DFT results

| formula | space group | system | theory | remark | result |
|---|---|---|---|---|---|
| tetragonal Ti3Mn4Ga | P4/mmm, #123 | - | r2SCAN+SOC | - | magnetic anisotropy constant -0.49 MJ/m³; magnetic anisotropy energy -0.089 meV per magnetic atom |
| orthorhombic strontium tin oxide | Imma, #74 | antimony incorporated on the tin sublattice, growth conditions most conducive to defect formation | r2SCAN with HSE06 band edges | further charges may be stable; The perfect crystal gains by a distortion that a defect or a carrier set off in another calculation, so it is probably unstable at 0 K, and these numbers are for the undistorted form | formation energy with Fermi level in mid gap -1.10 eV |
| InAl2CrS6 | C2/c | - | r2SCAN+SOC | - | orbital moments (spins along [1 0 −4], Cr) -0.018 μB; orbital moments (spins along b, Cr) -0.019 μB |
| amorphous O45.45Si36.36N18.18 | - | silicon-on-oxygen antisite, site-averaged | HSE06 | this method failed its lab check in oxides; a learned potential made the glass; HSE06 spreads holes too much in silica | effective correlation energy U (charge +1) 0.42 eV; effective correlation energy U (charge 0) 1.97 eV; effective correlation energy U (charge -1) 1.02 eV |
| orthorhombic La3Ir2Ga9 | Immm, #71 | - | r2SCAN | - | field gradient Vzz (Ir) -9.46 ×10²¹ V/m²; field gradient's asymmetry (Ir) 0.38; quadrupole coupling size (Ir) 187 MHz; highest NQR line (Ir) 95.6 MHz |
| orthorhombic SrCuScTe2S | Cmcm, #63 | - | r2SCAN+SOC | The undoped crystal's own electrons and holes change the coefficient by 10 μV/K or more up to 10¹⁸ per cm³ at 600 K and up to 10¹⁹ at 900 K, and the second set's often at heavier doping and lower temperature too. Those values hang on the gap, and on giving electrons and holes the same relaxation time. r2SCAN usually makes a gap too narrow. HSE06 gives these bands a gap of 0.90 eV | undoped Seebeck coefficient (a, 900 K) 7 μV/K |
| triclinic GeAt4O12 | P-1, #2 | nickel incorporated on the astatine sublattice, 2i site at (0.01, 0.72, 0.33), in equilibrium with the host's decomposition products | r2SCAN with HSE06 band edges | - | formation energy with Fermi level at valence band top (charge +1) 2.14 eV; formation energy with Fermi level at valence band top (charge 0) 3.03 eV; formation energy with Fermi level at valence band top (charge -1) 4.74 eV; formation energy with Fermi level at valence band top (charge -2) 6.02 eV; formation energy with Fermi level at valence band top (charge -3) 7.97 eV |
| Ac3InGa5O14 | P321 | - | HSE06 | - | calculated band gap 0.2 eV |
| amorphous As19Te81 (at.%) | - | - | r2SCAN with HSE06's shift | - | calculated Tauc gap 0.630 eV |
| FeIn2SbO7 | Imma | - | r2SCAN | - | mean field temperature 192 K; Curie Weiss temperature -169 K; magnon bandwidth 22 meV; fastest magnon speed 11 km/s |
| tetragonal BiOBr(001)/cubic ZnSe(100) heterojunction | - | - | r2SCAN+rVV10 with HSE06 band edges | this method missed its lab check | conduction offset (film less substrate) -2.08 eV |
| monoclinic Bi(HSeO3)(SeO3) | Cc, #9 | lead incorporated on the bismuth sublattice, growth conditions most conducive to defect formation | r2SCAN+rVV10 with HSE06 band edges | - | formation energy with Fermi level in mid gap -0.14 eV |
| tetragonal VNiIr2 | P4/mmm, #123 | 193Ir Mössbauer resonance | r2SCAN | - | quadrupole splitting (Ir) 1.98 mm/s; field gradient Vzz (Ir) 12.8 ×10²¹ V/m²; field gradient's asymmetry (Ir) 0.06 |
| SrMoO3 | Ibam | - | r2SCAN+U shifted to the HSE06 gap | - | refractive index at 589 nm 2.25 |
| monoclinic CaIrF6·2H2O | P2_1/c, #14 | - | r2SCAN | - | sizes of spin moments (with spin-orbit coupling, Ir) 0.08 μB |
| monoclinic Cu2Pd3O8 | C2/m, #12 | - | r2SCAN | - | magnon bandwidth 107 meV; fastest magnon speed 44 km/s |
| cubic Ag4(SO4)Te | P2_13, #198 | - | HSE06+SOC | - | undoped Seebeck coefficient with scattering by density of states (900 K) -926 μV/K |
| tetragonal K4AgBr6 | P4/mnc, #128 | - | r2SCAN+rVV10 shifted to the HSE06 gap | - | refractive index at 589 nm 0.80 |
| tetragonal Hf2FeNi | P4/mmm, #123 | - | r2SCAN+SOC | - | magnetic anisotropy constant -0.059 MJ/m³; magnetic anisotropy energy -0.023 meV per magnetic atom |
| TaPt2Zn2 | Cmmm | - | r2SCAN | - | field gradient's asymmetry (Ta) 0.11; field gradient Vzz (Pt) -12.0 ×10²¹ V/m²; field gradient's asymmetry (Pt) 0.31 |
| orthorhombic thallium trifluoride | Pnma, #62 | p-type conduction | HSE06+SOC | The holes are so heavy that they may hop rather than move in bands, which the calculation assumes | Seebeck coefficient at 300 K (doping 1e+18 per cm³) 863 μV/K; Seebeck coefficient at 300 K (doping 1e+19 per cm³) 665 μV/K; Seebeck coefficient at 300 K (doping 1e+20 per cm³) 466 μV/K; Seebeck coefficient at 300 K (doping 1e+21 per cm³) 269 μV/K |
| La4NiIr2 | C2/m | - | r2SCAN | - | quadrupole coupling size (Ir) 521 MHz; highest NQR line (Ir) 261 MHz |
| tetragonal MgGeP2(001)/tetragonal ZnGeAs2(100) heterojunction | - | - | r2SCAN+rVV10 | not checked against measurements | valence offset (film less substrate) -0.63 eV; conduction offset (film less substrate) 0.46 eV |
| orthorhombic LiZn(CO3)(OH) | Pmn2_1, #31 | temp. 300 K | r2SCAN | - | frequency below which heat is carried (50%) 66 cm-1; frequency below which heat is carried (90%) 162 cm-1 |